{"compound": "amorphous HfO2 surface with an OH density of 6.7 nm⁻²", "system": "reaction O-[C6H12BO2]* + Hf(NMe2)4 → O-Hf(NMe2)3* + [C6H12BO2]NMe2 (Hf(NMe2)4 = tetrakis(dimethylamido)hafnium) at a full inhibitor layer of pinacolborane (bound by HBpin + H* → BC6H12O2* + H2; 3.3 per nm²), 1.19 nm² surface unit cell, gas-phase pressure of 10 Pa", "method": "transition-state theory on HSE06-D3(BJ)//r²SCAN+rVV10", "remark": "not checked against measurements; from a constrained structure, not a true saddle; one patch of a glass that a learned potential made; the final products' energy is unknown; with estimated vibrations", "log₁₀ of the net reaction rate per surface site (s⁻¹) at 150 °C, side reactions ignored": -85.3, "log₁₀ of the net reaction rate per surface site (s⁻¹) at 250 °C, side reactions ignored": -70.5, "log₁₀ of the net reaction rate per surface site (s⁻¹) at 350 °C, side reactions ignored": -60.4}